Within WC, La1 Os1 Si3 [I4mm] is found to have a density of states within about 0.2 eV of the Fermi level of 0.368 states/eV per atom.
Within LDA, Al3 Ni1 Pt1 Rh1 [P3m1] (-4.5% biaxial strain in the (0001) plane) is found to have a density of states within about 0.2 eV of the Fermi level of 0.497 states/eV per atom.
Au1 Y1 [Cmcm] was studied in HSE12, where its density of states within about 0.2 eV of the Fermi level equals 0.590 states/eV per atom and its mean Fermi velocity equals 4.355 10⁵ m/s.
Within rev-vdW-DF2, C2 Sb1 Te1 Zr4 [P-6m2] is found to have a density of states within about 0.2 eV of the Fermi level of 0.397 states/eV per atom.
Within SOGGA11, RuRhZnSn [F-43m] is found to have a density of states within about 0.2 eV of the Fermi level of 0.322 states/eV per atom and a mean Fermi velocity of 7.169 10⁵ m/s.
Ir3 Li1 [P4/mmm] (on the lattice of Ir3Zn) was studied in vdW-DF-cx (remark: doubtful), where its density of states within about 0.2 eV of the Fermi level equals 0.706 states/eV per atom.
WMoPtAl [F-43m] (on the lattice of WMoNiAl) was studied in GGA-PBEsol, where its density of states within about 0.2 eV of the Fermi level equals 0.726 states/eV per atom and its mean Fermi velocity equals 3.411 10⁵ m/s.
S2 Se2 Sn1 W1 [Cm] was studied in r²SCAN+rVV10, where its density of states within about 0.2 eV of the Fermi level equals 0.313 states/eV per atom.
NbWTiC3 [Cm] was studied in r²SCAN+SOC, where its density of states within about 0.2 eV of the Fermi level equals 0.586 states/eV per atom.
Within r²SCAN+rVV10, In2 Ni3 Se2 [R-3m] (-2.25% biaxial strain in the (11-20) plane) is found to have a density of states within about 0.2 eV of the Fermi level of 0.476 states/eV per atom, an energy relative to the unstrained cell of 8.407 meV/atom and a mean in-plane stress, positive in tension of -3.629 GPa.
Within rVV10, Cu1 Ga1 S1 Te1 [P-3m1] is found to have a density of states within about 0.2 eV of the Fermi level of 0.694 states/eV per atom, a shear modulus (Hill average) of 6.51 GPa, a Young's modulus (Hill average) of 18.22 GPa, an elastic constant C11 of 40.16 GPa, an elastic constant C12 of 26.24 GPa and an elastic constant C13 of 21.78 GPa.
Co1 P4 Ru3 Y2 [C222] (-1% biaxial strain in the (001) plane) was studied in vdW-DF3-opt2, where its density of states within about 0.2 eV of the Fermi level equals 0.519 states/eV per atom.
Within vdW-DF, TiNi2Al3 [P4/mmm] is found to have a density of states within about 0.2 eV of the Fermi level of 0.588 states/eV per atom.
Ca2 Cu3 Sb1 [R-3m] was studied in HSE, where its density of states within about 0.2 eV of the Fermi level equals 0.429 states/eV per atom.
W2GeSi3 [Amm2] was studied in r²SCAN, where its density of states within about 0.2 eV of the Fermi level equals 0.082 states/eV per atom, its Drude plasma energy (mean over directions) equals 2.646 eV and its resistivity times mean free path, ρλ (mean over directions) equals 53.09 10⁻¹⁶ Ω m².
Within WC, Ge1 Ta1 Ti1 [Pmmn] is found to have a density of states within about 0.2 eV of the Fermi level of 0.673 states/eV per atom.
Ga1 Ru2 Sc1 [Fm-3m] was studied in GGA-PBEsol, where its density of states within about 0.2 eV of the Fermi level equals 1.149 states/eV per atom, its mean Fermi velocity equals 3.347 10⁵ m/s, its Drude plasma energy (mean over directions) equals 5.428 eV and its resistivity times mean free path, ρλ (mean over directions) equals 6.519 10⁻¹⁶ Ω m².
Within rMGGAC, Z-phase TaCrN (-1.5% biaxial strain in the (001) plane) is found to have a density of states within about 0.2 eV of the Fermi level of 0.327 states/eV per atom.
MoWC2 [P63/mmc] was studied in r²SCAN, where its density of states within about 0.2 eV of the Fermi level equals 0.264 states/eV per atom.
Within GAM, D1a Ni4W is found to have a density of states within about 0.2 eV of the Fermi level of 0.956 states/eV per atom.
Within WC, C1 N1 Nb2 Ta2 [P-3m1] is found to have a density of states within about 0.2 eV of the Fermi level of 0.377 states/eV per atom.
O1 Ti1 [P-62m] (+4.5% biaxial strain in the (0001) plane) was studied in rSCAN, where its density of states within about 0.2 eV of the Fermi level equals 0.138 states/eV per atom, its energy relative to the unstrained cell equals 55.30 meV/atom and its mean in-plane stress, positive in tension equals 18.77 GPa.
CaAu2In [Fm-3m] was studied in WC, where its density of states within about 0.2 eV of the Fermi level equals 0.377 states/eV per atom and its mean Fermi velocity equals 9.864 10⁵ m/s.
Within HSE, Co1 Cu2 [P-62m] (on the lattice of CoAl2) is found to have a density of states within about 0.2 eV of the Fermi level of 0.355 states/eV per atom, a spin polarisation near the Fermi level of -26.94 % and a largest spin moment on one atom of 2.000 μB.
B1 Nb1 Se1 [R-3m] (-0.75% uniaxial strain along [1-100]) was studied in HISS+SOC, where its density of states within about 0.2 eV of the Fermi level equals 0.166 states/eV per atom.
Within r²SCAN+SOC, WC-type MoN [P-6m2] is found to have a density of states within about 0.2 eV of the Fermi level of 0.538 states/eV per atom.
Co1 Cu1 Ni1 Sn2 [P3m1] (-1% biaxial strain in the (11-20) plane) was studied in vdW-DF-cx, where its density of states within about 0.2 eV of the Fermi level equals 0.598 states/eV per atom, its energy relative to the unstrained cell equals 2.066 meV/atom and its mean in-plane stress, positive in tension equals -2.340 GPa.
Within r²SCAN, Mo1 Si4 Ta2 Ti1 [Pmm2] is found to have a density of states within about 0.2 eV of the Fermi level of 0.420 states/eV per atom.
Cu1 Sc1 Si1 [P6_3/mmc] (+0.8% biaxial strain in the (0001) plane) was studied in rSCAN, where its density of states within about 0.2 eV of the Fermi level equals 0.384 states/eV per atom, its energy relative to the unstrained cell equals 1.410 meV/atom and its mean in-plane stress, positive in tension equals 1.984 GPa.
Within GGA-PBEsol, In2SbS [P4/mmm] is found to have a density of states within about 0.2 eV of the Fermi level of 0.326 states/eV per atom, a shear modulus (Hill average) of 30.77 GPa, a Young's modulus (Hill average) of 79.26 GPa, an elastic constant C11 of 96.53 GPa, an elastic constant C12 of 60.00 GPa and an elastic constant C13 of 28.89 GPa.
ZrPtAg2 [Cmcm] (on the lattice of ZrPtPd2) was studied in HISS, where its density of states within about 0.2 eV of the Fermi level equals 0.440 states/eV per atom.
Within MS-PBEl, β-MoGe2 [I4/mmm] (-2.4% uniaxial strain along [100]) is found to have a density of states within about 0.2 eV of the Fermi level of 0.213 states/eV per atom, a mean Fermi velocity of 4.078 10⁵ m/s, an energy relative to the unstrained cell of 7.929 meV/atom and a uniaxial stress, positive in tension of -6.836 GPa.